Calculations on Ag_i migration in TiB2 [P6/mmm] with DFT-r2SCAN (remark: not checked against measurements) yield a migration barrier (within the (001) plane) of 1.93 eV, a migration barrier (in all three dimensions) of 2.65 eV, an energy of the true interstitial above the lowest form, where it takes a host atom's site of 1.49 eV and a migration barrier as a true interstitial, never resting on a host atom's site of 0.45 eV.
Calculations on a Ga atom (bonded to 4 O at 1.81 to 1.86 Å) in non-crystalline InGaZnO4 formed by cooling at 3 kelvin per picosecond (no defects, quench #4) with DFT-r2SCAN (remark: such values missed their lab check; a learned potential made the glass) yield a quadrupole coupling C_Q of ⁷¹Ga of -14.7 MHz and a field-gradient asymmetry η of 0.17.
Calculations on gaseous CrOBr⁻ (anion of: bromooxochromium) with ωB97M-V//ωB97X-D3(BJ) yield a ground-state spin multiplicity of 5.
Calculations on interstitial hydrogen near the interface between SiO2 and Si(110) (host a-SiO2, depth from interface 2: 5.2 Å, bonded neighbors: 1 O at q = +1, 1 Si at q = -1) with DFT-HSE06 (remark: one site in one model; a metastable level; a lower state of another sort isn't counted; its depth differs with its charge; this method missed its lab check) yield a transition level above valence band of Si (0/-1) of 0.64 eV, a transition level below conduction band of Si (0/-1) of 0.49 eV, a transition level above valence band of amorphous SiO2 (0/-1) of 4.23 eV and a transition level below conduction band of amorphous SiO2 (0/-1) of 3.24 eV.
Calculations on a near-interface O dangling bond back-bonded to three Hf for amorphous HfO2 on monolayer WS2 (1.4 Å into the amorphous HfO2 from interface 2, total charge 0, reaction: O-H + H′2 → O-H′ + HH′) with r²SCAN+rVV10 (remark: one path at one site in one model; more than one step, with one saddle converged; not checked against measurements) yield an energy of the transition state relative to the neutral passivated site alone and H2 in the gas of 1.33 eV.
With ωB97M-V//ωB97X-D3(BJ), we obtain for the gas-phase dissociative electron attachment e⁻ + Ru(EtCp)Et(CO)2 → Ru(EtCp)(CO)2⁻ + C2H5 (remark: not checked against measurements) a thermochemical threshold energy at 0 K of 0.51 eV.
Calculations on NaCl-type SrO with DD-PBE0 on r²SCAN+rVV10 geometries yield a calculated band gap of 5.62 eV. Measurements on it find a band gap of 6.0 eV.
Calculations on a Zn atom (neighbours O at 1.93, 1.94 and 2.12 Å; H at 1.64 Å; nearest metal Zn at 2.90 Å; 1.64 Å from the defect) at an O vacancy holding one H (charge +1; as H on metal; the missing O was bonded to 4 Zn; nearest metals Zn at 2.1 Å, Zn at 2.3 Å, Zn at 2.4 Å, Zn at 2.6 Å and Zn at 3.3 Å) in non-crystalline In–Ga–Zn oxide with [In]:[Ga]:[Zn] = 1:1:4 with r²SCAN ΔSCF (remark: not checked against measurements; a learned potential made the glass; includes a lasting rearrangement of the glass; without the cell's charged background, about 0.2 eV higher per unit of positive charge) yield a core-level Zn 2p binding-energy shift (relative to its element's mean in the defect-free film) of 0.38 eV.
With HSE06 (relaxed in HSE06), we obtain for amorphous indium gallium zinc oxide (In:Ga:Zn = 5:1:6 in atomic ratio) with interstitial hydrogen (model 1 (162 atoms/cell)) (remark: a learned potential made the glass; the activation energy is too high, to judge by measurements) a long-range migration barrier from the deepest site (charge +1) of 1.16 eV.
Calculations on the Cu adatom on Al-terminated θ-CuAl2(001) (unreconstructed, termination with the lowest surface energy) with DFT-PBEsol (remark: not checked against measurements) yield an effective formation energy (against the bulk, stoichiometric crystal at 300 °C) of 0.74 eV.
With r²SCAN+rVV10//rev-vdW-DF2, we obtain for the surface reaction Cp_ad → cyclo[CCHCHCHCH]_ad + H_ad on TiN(100) terminated by N and Ti (remark: the same calculation in rev-vdW-DF2 missed its lab check) an activation barrier from the adsorbed reactant of 2.15 eV.
With r²SCAN+rVV10, we obtain for the reaction GaCl3(g) → GaCl2* + Cl* (dissociative adsorption) at neighbouring atoms of two dimers in one row (bare Si and bare Si) on otherwise H-passivated Si(001)-2×1 surface (A = 2.36 nm² per surface cell) a length of the new Ga-Si bond in the product of 2.38 Å and a length of the new Cl-Si bond in the product of 2.11 Å.